Computed values

hybrid DFT (HSE06) run on ferroelectric orthorhombic HfO2, Sc–Sc defect pair (Sc_{Hf}–Sc_{Hf}) finished: transition level above valence band (0/-2) = 1.32 eV, transition level below conduction band (0/-2) = 4.76 eV
hybrid DFT (HSE06) run on ottemannite Sn2S3, H at an interstitial site (H_{i}) finished: transition level above valence band (+1/-1) = 1.03 eV, transition level below conduction band (+1/-1) = 0.31 eV
r2SCAN+rVV10 with HSE06 band edges run on C8H4F3N in P21/c, N vacancy finished: transition level above valence band (+1/0) = 0.96 eV, transition level below conduction band (+1/0) = 3.81 eV, transition level above valence band (0/-1) = 4.43 eV, transition level below conduction band (0/-1) = 0.34 eV
hybrid DFT (HSE06) run on Sc2TeO6 in P4_2/mnm, H at an interstitial site (H_{i}) finished: transition level above valence band (+1/-1) = 3.04 eV, transition level below conduction band (+1/-1) = 1.31 eV
DD-RSH-CAM run on Hf2BaO5 in C2/m, O vacancy defect (Vac_{O}), Wyckoff position 4i (0.3, 0, 0.62) (remark: further charges may be stable) finished: transition level above valence band (+2/+1) = 4.41 eV, transition level below conduction band (+2/+1) = 2.09 eV, transition level above valence band (+1/0) = 5.27 eV, transition level below conduction band (+1/0) = 1.23 eV
r2SCAN+rVV10 with HSE06 band edges run on PtS2 in R-3m, F on S's site finished: transition level above valence band (+1/0) = 1.00 eV, transition level below conduction band (+1/0) = 0.76 eV, transition level above valence band (0/-1) = 1.47 eV, transition level below conduction band (0/-1) = 0.29 eV
r2SCAN with HSE06 band edges run on K2LiAlP2 in Ibam, P vacancy finished: transition level above valence band (+2/+1) = 0.38 eV, transition level below conduction band (+2/+1) = 2.27 eV, transition level above valence band (+1/0) = 1.85 eV, transition level below conduction band (+1/0) = 0.79 eV, transition level above valence band (0/-1) = 2.59 eV, transition level below conduction band (0/-1) = 0.06 eV
r2SCAN with HSE06 band edges run on α-Al2SrO4, Cr substituting for Al (Cr_{Al}), Wyckoff position 2a (0.22, 0.32, 0.71) finished: transition level above valence band (0/-1) = 4.98 eV, transition level below conduction band (0/-1) = 0.97 eV
hybrid DFT (HSE06) run on CuP2Se in Pbca, P vacancy defect (Vac_{P}), 8c lattice site at (0.2, 0.52, 1.0) in reduced coordinates finished: transition level above valence band (-1/-2) = 1.11 eV, transition level below conduction band (-1/-2) = 0.35 eV
r2SCAN with HSE06 band edges run on wolframite-type VInO4, O vacancy defect (Va_{O}), on the 4g position, fractional coordinates 0.29, 0.4, 0.04 (remark: further charges may be stable) finished: transition level above valence band (+2/+1) = 2.42 eV, transition level below conduction band (+2/+1) = 0.61 eV, transition level above valence band (+1/0) = 2.59 eV, transition level below conduction band (+1/0) = 0.44 eV
r2SCAN with HSE06 band edges run on NbO5As in P4/n, Cl substituting for O (Cl_{O}), 2c lattice site at (0.25, 0.25, 0.73) in reduced coordinates (remark: further charges may be stable) finished: transition level above valence band (+1/0) = 4.01 eV, transition level below conduction band (+1/0) = 0.82 eV
hybrid DFT (HSE06) run on InAsSe3 in Cmc2_1, Sn substituting for As (Sn_{As}) (remark: further charges may be stable) finished: transition level above valence band (+1/-1) = 0.76 eV, transition level below conduction band (+1/-1) = 0.46 eV
hybrid DFT (HSE06) run on BaHgSe2 in Pmc21, Se vacancy, site 2a at 0 0.23 0.62 (remark: further charges may be stable) finished: transition level above valence band (+2/0) = 1.18 eV, transition level below conduction band (+2/0) = 0.39 eV, transition level above valence band (0/-2) = 1.19 eV, transition level below conduction band (0/-2) = 0.37 eV
hybrid DFT (HSE06) run on CuSi2P3 in Cc, O substituting for P (O_{P}), Wyckoff position 4a (0.12, 0.08, 0.37) finished: transition level above valence band (+1/0) = 0.95 eV, transition level below conduction band (+1/0) = 0.03 eV
DD-RSH-CAM run on Cd3SeS2 in Fdd2, Li substituting for Cd (Li_{Cd}), 16b site (0.01, 0.42, 0.51) (remark: further charges may be stable) finished: transition level above valence band (+1/-1) = 0.59 eV, transition level below conduction band (+1/-1) = 1.84 eV
r2SCAN with HSE06 band edges run on Al2Ge2O7 in C2/c, Al vacancy defect (Vac_{Al}) (remark: further charges may be stable) finished: transition level above valence band (-2/-3) = 3.52 eV, transition level below conduction band (-2/-3) = 2.10 eV
r2SCAN+rVV10 with HSE06 band edges run on Ba2P2S6 in P21/c, interstitial H finished: transition level above valence band (+1/-1) = 2.26 eV, transition level below conduction band (+1/-1) = 2.04 eV
hybrid DFT (HSE06) run on CdCsP3O9 in Pnma, C substituting for O (C_{O}), 4c lattice site at (0.29, 0.25, 0.32) in reduced coordinates finished: transition level above valence band (+2/0) = 2.60 eV, transition level below conduction band (+2/0) = 3.82 eV, transition level above valence band (0/-1) = 2.87 eV, transition level below conduction band (0/-1) = 3.55 eV, transition level above valence band (-1/-2) = 5.39 eV, transition level below conduction band (-1/-2) = 1.03 eV
r2SCAN with HSE06 band edges run on rhombohedral double perovskite BiBa2SbO6, O vacancy defect (Vac_{O}) finished: transition level above valence band (+2/0) = 1.46 eV, transition level below conduction band (+2/0) = 1.41 eV, transition level above valence band (0/-2) = 2.56 eV, transition level below conduction band (0/-2) = 0.31 eV
hybrid DFT (HSE06) run on Mg3CaGeN4 in Cm, La substituting for Ca (La_{Ca}) finished: transition level above valence band (+1/0) = 2.30 eV, transition level below conduction band (+1/0) = 0.02 eV
hybrid DFT (HSE06) run on Zn2Sr2O2SeS in P3m1, S vacancy defect (Vac_{S}) finished: transition level above valence band (+2/0) = 1.64 eV, transition level below conduction band (+2/0) = 1.46 eV, transition level above valence band (0/-1) = 2.88 eV, transition level below conduction band (0/-1) = 0.22 eV
hybrid DFT (HSE06) run on zinc-blende GaN, C substituting for N (C_{N}) finished: transition level above valence band (+1/0) = 0.15 eV, transition level below conduction band (+1/0) = 2.86 eV, transition level above valence band (0/-1) = 1.08 eV, transition level below conduction band (0/-1) = 1.92 eV; vs experiment: GaN (P63mc): defect level above the valence band = 0.29 eV (film, for C, donor level of C on N site, p-type, DLTS); GaN (cubic, F-43m): defect level above the valence band = 215 meV, or 0.215 eV (film, for C, shallow acceptor, C on N site, temperature-dependent photoluminescence)
hybrid DFT (HSE06) run on Al2BeSiN4 in I-42m, Li substituting for Be (Li_{Be}) (remark: further charges may be stable) finished: transition level above valence band (0/-1) = 0.93 eV, transition level below conduction band (0/-1) = 3.76 eV
r2SCAN with HSE06 band edges run on MgGeN2 in I-42d, Mg vacancy defect (Vac_{Mg}) (remark: further charges may be stable) finished: transition level above valence band (-1/-2) = 2.10 eV, transition level below conduction band (-1/-2) = 1.86 eV
hybrid DFT (HSE06) run on Er3NdS6 in P2_1/m, antisite Er on the Nd sublattice (Er_{Nd}) (remark: 4f levels left out) finished: transition level above valence band (+2/0) = 0.13 eV, transition level below conduction band (+2/0) = 1.67 eV
r2SCAN+rVV10 with HSE06 band edges run on NaKTe in Pnma, antisite K on the Na sublattice (K_{Na}) finished: transition level above valence band (+1/0) = 0.15 eV, transition level below conduction band (+1/0) = 2.75 eV
DD-RSH-CAM run on HfS2 in R-3m, Al on Hf's site (remark: further charges may be stable) finished: transition level above valence band (+1/-1) = 0.41 eV, transition level below conduction band (+1/-1) = 1.64 eV
DD-RSH-CAM run on B2O3-II, Be substituting for B (Be_{B}) finished: transition level above valence band (0/-1) = 3.35 eV, transition level below conduction band (0/-1) = 9.61 eV
r2SCAN with HSE06 band edges run on CuPN2 in I-42d, Cu vacancy defect (Vac_{Cu}) (remark: further charges may be stable) finished: transition level above valence band (0/-1) = 0.55 eV, transition level below conduction band (0/-1) = 2.74 eV
r2SCAN with HSE06 band edges run on ZrY2CaO6 in R3, antisite Y on the Ca sublattice (Y_{Ca}) finished: transition level above valence band (+1/0) = 5.34 eV, transition level below conduction band (+1/0) = 0.89 eV
hybrid DFT (HSE06) run on ordered CdGe0.5Si0.5P2 in I-4, Al substituting for Ge (Al_{Ge}) (remark: further charges may be stable) finished: transition level above valence band (+1/-1) = 0.08 eV, transition level below conduction band (+1/-1) = 2.01 eV
DD-RSH-CAM run on ordered ZnSe0.5S0.5 in R3m, Li substituting for Zn (Li_{Zn}), Wyckoff position 3a (0, 0, 0.49) (remark: further charges may be stable) finished: transition level above valence band (+1/-1) = 0.13 eV, transition level below conduction band (+1/-1) = 3.11 eV